Simulation summary

AgAu3Ga2 [#15] by r2SCAN meta-GGA -> silver 4d density of states at the Fermi energy per eV per silver atom 0.048, gold 5d density of states at the Fermi energy per eV per gold atom 0.079, gallium 4s density of states at the Fermi energy per eV per gallium atom 0.092, gallium 4p density of states at the Fermi energy per eV per gallium atom 0.36
La6PdSb2 [#189] by r²SCAN+rVV10 -> lanthanum 5d density of states at the Fermi energy per eV per lanthanum atom 0.85, lanthanum 4f density of states at the Fermi energy per eV per lanthanum atom 0.084, palladium 4d density of states at the Fermi energy per eV per palladium atom 0.098, antimony 5s density of states at the Fermi energy per eV per antimony atom 0.016, antimony 5p density of states at the Fermi energy per eV per antimony atom 0.13
Mg2In6Sn [#12] by r2SCAN meta-GGA -> indium 5s density of states at the Fermi energy per eV per indium atom 0.13, indium 5p density of states at the Fermi energy per eV per indium atom 0.35, tin 5s density of states at the Fermi energy per eV per tin atom 0.072, tin 5p density of states at the Fermi energy per eV per tin atom 0.53
NiPt3Ge2 [Ibam] by r2SCAN meta-GGA -> nickel 3d density of states at the Fermi energy per eV per nickel atom 0.24, platinum 5d density of states at the Fermi energy per eV per platinum atom 0.13, germanium 4s density of states at the Fermi energy per eV per germanium atom 0.043, germanium 4p density of states at the Fermi energy per eV per germanium atom 0.13